DFT results

We ran transition-state theory on rev-vdW-DF2//r²SCAN+rVV10 on the reaction CCTBA → CO* + C11H10Co2O5* (dissociative adsorption) on clean (111) surface of Pt (lateral cell area of 1.07 nm²) (remark: r2SCAN+rVV10 missed its lab check on barriers; its electronic state is in doubt) and found that its log10 of the rate constant of crossing the barrier in s⁻¹ (from the adsorbed state, 100 °C) is 9.3, its log10 of the rate constant of crossing the barrier in s⁻¹ (from the adsorbed state, 200 °C) is 10.1, its log10 of the rate constant of crossing the barrier in s⁻¹ (from the adsorbed state, 300 °C) is 10.6 and its log10 of the rate constant of crossing the barrier in s⁻¹ (from the adsorbed state, 400 °C) is 11.0.

We ran RPBE//rev-vdW-DF2 on Rh(acac)3* → Rh(CH3C(O)CHC(CH2)O)(acac)2* + H* (acac = acetylacetonate) on Rh(211) with a preadsorbed H layer of 10.1 per nm² (1.78 nm² cell, acac: acetylacetonate) (remark: any barrier to entering the layer is left out) and found that its energy of the transition state relative to the gas-phase reactant is 1.73 eV.

We ran r2SCAN on an In atom (bonded to 5 O; 2.68 Å from the defect) at interstitial H (charge -1; as a hydroxyl; nearest metals Zn at 2.5 Å, In at 2.7 Å, In at 2.9 Å, In at 2.9 Å and In at 3.1 Å) in a-InZnO (In:Zn = 5:1) (remark: not checked against measurements; a learned potential made the glass; it may ionize in a larger cell; metals trap two of the electrons, and in HSE06 such forms are almost never as stable as charge +1; includes a lasting rearrangement of the glass; without the cell's charged background, about 0.2 eV higher per unit of positive charge; with the core hole its sign may differ) and found that its initial-state In 1s binding-energy shift (relative to its element's mean in the defect-free film) is -0.38 eV and its initial-state In 1s binding-energy shift (relative to the same atom without the defect) is -0.15 eV.

We ran r²SCAN ΔSCF on the Si_C-O_i complex in 4H-SiC (P63mc) (4H polytype, charge 0, on the C site with 4 Si at 1.89 Å, atom: C with 4 Si at 1.80 to 1.95 Å and 1 O at 2.30 Å, 2.3 Å from the defect) (remark: such values missed their lab check) and found that its core-level C 1s binding-energy shift (relative to the same site in the perfect crystal) is -0.47 eV, its core-level C 1s binding-energy shift (relative to the mean over C's sites in the perfect crystal) is -0.50 eV, its initial-state part of the C 1s shift (relative to the same site in the perfect crystal) is -0.45 eV and its final-state (screening) part of the C 1s shift (relative to the same site in the perfect crystal) is -0.02 eV.

When the band of the antisymmetric Ru-C stretch of CH bonded to two C and Ru (mixed with the symmetric Ir-C stretch of CH bonded to two C and Ir; skeletal bend at CH bonded to two C and Ru; 2 modes per cell) at the reacting site after the step RuCp2 → Ru(C5H5)* + C5H5* on Ir(111)-(2×2)-O (fcc hollow, 1/4 ML) (A_cell = 1.0 nm²) is calculated with r²SCAN+rVV10 (remark: such values missed their lab check in r2SCAN+rVV10; the product may have lower forms), the harmonic wavenumber (intensity-weighted mean) is 357 cm-1 and the harmonic wavenumber with D in place of H is 346 cm-1.

We ran RPBE on rescaled r²SCAN geometries on cleavage along a (111) plane decorated with B interstitials in cubic Al (Fm-3m) (3.63 B atoms/nm² (1 per 4 primitive surface cells), charge-neutral supercell, cleaved between atomic layers 2.30 Å apart) (remark: not checked against measurements) and found that its change in the rigid work of separation per B atom (from the pure crystal's) is 0.87 eV, its peak traction (in rigid separation, estimated at r2SCAN's peak opening) is 14.1 GPa and its relative change in the peak traction (from the pure crystal's, estimated at r2SCAN's peak opening) is 30.2 %.

When an ordered monolayer of the phosphonic acid C18H39O3P (R-PO(OH)2 → RPO3H* + ½ H2, R = octadecyl) on bare Ni(111) (3.21 molecules per nm², 1 per cell) is calculated with rev-vdW-DF2 (remark: this kind of calculation missed its lab check; such changes were mostly too negative), the change in work function on coating is -0.96 eV.

When the point defect Co_Zr in baddeleyite (ZrO2) (charge -2, spin 3/2, about C1 symmetry, nucleus: O with 3 Zr at 2.10 to 2.19 Å and 1 Co at 2.32 Å, 2.32 Å from the atom with the most spin) is calculated with DD-PBE0 on HSE06 geometries, the isotropic ¹⁷O hyperfine coupling a is -8.71 MHz, the axial ¹⁷O hyperfine coupling b (A∥ = a + 2b) is -1.79 MHz, the quadrupole coupling eQVzz/h of ¹⁷O is -0.92 MHz and the net spin on the atom (in its Voronoi cell) is 0.023 electrons.